With HSE06 on r²SCAN geometries, we obtain for a Zn atom (neighbours O at 1.92, 1.98 and 2.00 Å; H at 1.70 Å; nearest metal Zn at 2.82 Å; 1.7 Å from the defect) at interstitial H (charge -1; as H on metal; nearest metals Zn at 1.7 Å, In at 1.8 Å, Ga at 2.5 Å, Zn at 3.3 Å and Zn at 3.3 Å) in amorphous InGaZnO4 generated with a cooling rate of 270 K/ps (remark: such values missed their lab check; a learned potential made the glass; usually not the lowest form at this charge) a zinc-67 quadrupolar coupling C_Q of 23.5 MHz and an asymmetry parameter η of the electric field gradient tensor of 0.73.